Computed values

PdIn6Sb2 (space group P-62m, no. 189) | r2SCAN+rVV10 | states at the Fermi level: 0.36 per eV per atom
Ba2PtBi2 (space group C2/m) | r2SCAN+rVV10 | states at the Fermi level: 0.41 per eV per atom
Mg2Ni3Si (space group R-3m) | DFT-r2SCAN | states at the Fermi level: 0.37 per eV per atom
V5Mn4Rh (space group P4/mmm, no. 123) | DFT-r2SCAN | states at the Fermi level: 0.59 per eV per atom
Ag5Au6Sn (space group Immm) | DFT-r2SCAN | states at the Fermi level: 0.28 per eV per atom
Y6PtCu5 (space group Cmmm, no. 65) | DFT-r2SCAN | states at the Fermi level: 0.56 per eV per atom
YMn2CP (space group Cmcm, no. 63) | DFT-r2SCAN | states at the Fermi level: 0.20 per eV per atom
ZrTaSi (space group Pnma, no. 62) | DFT-r2SCAN | states at the Fermi level: 0.53 per eV per atom